Computed values

Crystal & Symmetry & Case & Theory & Result \\
\hline
InAlPb2 & P4/mmm & - & SCAN & electronic DOS in a window of about ±0.2 eV centered on the Fermi energy 0.413 states/eV per atom; mean Fermi velocity ⟨vF⟩ 10.47 10⁵ m/s \\
ScLuLa6O2 & Fm-3m & -1% biaxial strain parallel to (001) & HSE06 & electronic DOS in a window of about ±0.2 eV centered on the Fermi energy 0.668 states/eV per atom; E_strain 1.673 meV atom⁻¹; average of the two in-plane principal stresses (tension taken as positive) -1.002 GPa \\
ScZrAg4Ga2 & P-6m2 & on the lattice of ScZrPd4Ga2 & HSEsol & electronic DOS in a window of about ±0.2 eV centered on the Fermi energy 0.311 states/eV per atom \\
VPbO2 & R-3m & - & PBEsol & electronic DOS in a window of about ±0.2 eV centered on the Fermi energy 0.978 states/eV per atom; mean Fermi velocity ⟨vF⟩ 2.194 10⁵ m/s; spin polarization near the Fermi level 89.82 %; max. atomic spin moment ms 1.482 μB \\